| Compound | Symmetry | Method | Size of the As NMR quadrupolar coupling C<sub>Q</sub> [MHz] | Highest As NQR frequency [MHz] | Main component V<sub>zz</sub> of the EFG tensor at Se [×10²¹ V/m²] | Se quadrupolar asymmetry parameter η<sub>Q</sub> |
|---|---|---|---|---|---|---|
| orthorhombic As1 La1 Se1 | Pnma | r²SCAN+rVV10 | 250 | 127 | -2.80 | 0.79 |